First-principles data

Q: What does r2SCAN give for La2O2Te [P6_3/mmc] (calculated at 300 K)?
A: The lattice contribution to the thermal conductivity parallel to a is 7.3 W m-1 K-1, the lattice thermal conductivity κ_l in the b direction is 7.3 W m-1 K-1 and the κ_L,c is 7.2 W m-1 K-1.

Task: estimate the r²SCAN+U result for YCrTeO6 [P-31c] (calculated at 600 K).
Answer: κ_ph 6.1 W m-1 K-1, phonon thermal conductivity of the isotopically pure crystal 6.1 W m-1 K-1, lattice thermal conductivity at a grain size of 100 nm 4.5 W m-1 K-1, lattice contribution to the thermal diffusivity 2.0 mm²/s, isochoric heat capacity per unit volume 3.08 MJ/(m³ K) and anharmonic phonon line width in % of frequency (heat-capacity-weighted average) 1.8

Task: estimate the r2SCAN result for SrVTeO6 [P-31c] (calculated at 300 K).
Answer: κ_ph 3.5 W m-1 K-1, phonon thermal conductivity of the isotopically pure crystal 3.5 W m-1 K-1, lattice thermal conductivity at a grain size of 100 nm 2.7 W m-1 K-1, lattice contribution to the thermal diffusivity 1.5 mm²/s, isochoric heat capacity per unit volume 2.26 MJ/(m³ K) and anharmonic phonon line width in % of frequency (heat-capacity-weighted average) 3.5

Task: estimate the r2SCAN result for Ag2GaBO4 [I-4] (calculated at 300 K).
Answer: lattice contribution to the thermal conductivity parallel to a 1.6 W m-1 K-1, lattice thermal conductivity κ_l in the b direction 1.6 W m-1 K-1 and κ_L,c 1.2 W m-1 K-1